{"formula": "rhombohedral intermetallic W₆Cu₇", "sg": "R-3m, no. 166", "case": "+3% uniaxial strain along [1-100]", "xc": "N12", "density of states within about 0.4 eV of the Fermi energy [states/eV per atom]": 0.694}
{"formula": "Cr2Ru3Rh3Hg4", "sg": "Pmmm", "xc": "r2SCAN", "density of states within about 0.4 eV of the Fermi energy [states/eV per atom]": 0.828, "DOS spin polarization near E_F [%]": 12.34, "maximum atom-resolved spin moment [Bohr magnetons]": 2.157}
{"formula": "rhombohedral NaCa₃Ta₄N₈ (sodium calcium tantalum nitride)", "sg": "R-3m, no. 166", "case": "-0.75% uniaxial strain along [11-20]", "xc": "r2SCAN", "density of states within about 0.4 eV of the Fermi energy [states/eV per atom]": 0.283, "strain energy E_s [meV per atom]": 0.890, "uniaxial tensile stress (negative in compression) [GPa]": -3.009}
{"formula": "rhombohedral Ta₃PtS₄Te₄", "sg": "R3m, no. 160", "xc": "r2SCAN", "density of states within about 0.4 eV of the Fermi energy [states/eV per atom]": 0.587}
{"formula": "orthorhombic La₂Co₂PbGe₃Si₂", "sg": "Iba2, no. 45", "xc": "r2SCAN", "density of states within about 0.4 eV of the Fermi energy [states/eV per atom]": 0.363, "energy relative to the ordered C2 structure [meV per atom]": -2.974}
{"formula": "hexagonal Sc₅Ge₃ (scandium germanide)", "sg": "P6₃/mcm, no. 193", "case": "-1.5% biaxial strain in the (0001) plane", "xc": "r2SCAN+SOC", "remark": "doubtful: the average over energy may be far from the value at the Fermi level itself, and can even change the other way", "density of states within about 0.4 eV of the Fermi energy [states/eV per atom]": 0.550}
{"formula": "orthorhombic AgCu₂MnSe₄ (silver copper manganese selenide)", "sg": "Aem2, no. 39", "xc": "r2SCAN", "density of states within about 0.4 eV of the Fermi energy [states/eV per atom]": 0.683, "DOS spin polarization near E_F [%]": 23.93, "maximum atom-resolved spin moment [Bohr magnetons]": 3.807, "energy relative to the ordered I-42m structure [meV per atom]": 6.534}
{"formula": "cubic V₄CuTe₈ (vanadium copper telluride)", "sg": "F-43m, no. 216", "xc": "r2SCAN", "density of states within about 0.4 eV of the Fermi energy [states/eV per atom]": 0.469, "DOS spin polarization near E_F [%]": 33.30, "Voigt–Reuss–Hill shear modulus [GPa]": 23.33, "Young's modulus (Voigt–Reuss–Hill average) [GPa]": 60.73, "elastic stiffness constant C11 [GPa]": 83.13, "elastic stiffness constant C12 [GPa]": 34.95}
{"formula": "V7W5", "sg": "Cmmm", "xc": "PBEsol", "density of states within about 0.4 eV of the Fermi energy [states/eV per atom]": 1.014}
{"formula": "orthorhombic In₂SnGeGa₂Se₆", "sg": "Amm2, no. 38", "case": "+2.25% biaxial strain in the (001) plane, other dimensions held", "xc": "HSE12s", "density of states within about 0.4 eV of the Fermi energy [states/eV per atom]": 0.340}
{"formula": "cubic intermetallic TiRhCoCd", "sg": "F-43m, no. 216", "xc": "r2SCAN", "density of states within about 0.4 eV of the Fermi energy [states/eV per atom]": 0.389}
{"formula": "monoclinic intermetallic Ru₂Co₃Ni", "sg": "Pm, no. 6", "xc": "r2SCAN", "density of states within about 0.4 eV of the Fermi energy [states/eV per atom]": 1.033, "DOS spin polarization near E_F [%]": -27.45, "maximum atom-resolved spin moment [Bohr magnetons]": 1.935}
{"formula": "tetragonal intermetallic MnFe₄Co₂Pd", "sg": "P4/mmm, no. 123", "xc": "r2SCAN", "density of states within about 0.4 eV of the Fermi energy [states/eV per atom]": 0.711, "DOS spin polarization near E_F [%]": -61.17, "maximum atom-resolved spin moment [Bohr magnetons]": 3.359, "energy relative to the ordered I4/mmm structure [meV per atom]": 5.632}
{"formula": "orthorhombic Ga₃Al₃N₅P", "sg": "Pmm2, no. 25", "xc": "TPSS", "density of states within about 0.4 eV of the Fermi energy [states/eV per atom]": 0.040}
{"formula": "orthorhombic Ti₂NbNi₃Cu₃Al₃", "sg": "Imm2, no. 44", "case": "at 5 GPa", "xc": "optPBE-vdW", "density of states within about 0.4 eV of the Fermi energy [states/eV per atom]": 0.377}
{"formula": "ZnVO3", "sg": "R-3", "xc": "r2SCAN", "density of states within about 0.4 eV of the Fermi energy [states/eV per atom]": 0.389, "DOS spin polarization near E_F [%]": 95.93, "maximum atom-resolved spin moment [Bohr magnetons]": 1.526}